Computed values

DFT-r2SCAN gives Fe impurity in Mo2C (Pbcn) (chemical potentials bounded by the elemental phases or spontaneous vacancy formation, competing compounds not considered) (remark: this method missed its lab check) an equilibrium activation energy of diffusion by Mo vacancies, from its most stable site (Mo-rich) of 4.95 eV and an equilibrium activation energy of diffusion by Mo vacancies, from its most stable site (C-rich) of 4.69 eV.